Simulation summary

niobium metal (Nb) (Im-3m, No. 229), 1/2⟨111⟩ edge dislocation with an He interstitial, b = 1/2⟨111⟩, line direction ⟨112⟩, slip plane (110), defect spacing of 8.0 Å along the line / GGA-PBEsol / nearest-neighbor distance of He in the bulk 1.99 Å / Löwdin charge of He in the bulk 0.24 e